Ag in place of one Ir atom 2.2 Å below the stepped Ir(211) surface / rev-vdW-DF2 / height of Ag above the clean surface's top atoms -2.30 Å / displacement of Ag from the lattice site 0.05 Å / distance from Ag to the nearest Ir 2.69 Å / Bader charge of Ag 0.17 e / largest displacement of a host atom 0.06 Å
amorphous Al2O3 with 7.2×10¹⁴ OH/cm², MoCl5 adsorbed on a full inhibitor layer of methanethiol (bound by MeSH + OH* → CH3S* + H2O; 4.5 per nm²), less one molecule per cell,, surface cell area 1.11 nm² / transition-state theory on rev-vdW-DF2//r2SCAN+rVV10 (remark: not checked against measurements; one patch of a glass that a learned potential made; the slab has a lower form; with estimated vibrations) / Arrhenius activation energy of molecular desorption (400 °C) 1.43 eV / log10 of the rate constant of molecular desorption in s⁻¹ (250 °C) 5.6 / log10 of the rate constant of molecular desorption in s⁻¹ (400 °C) 8.7 / log10 of the rate constant of molecular desorption in s⁻¹ (550 °C) 10.7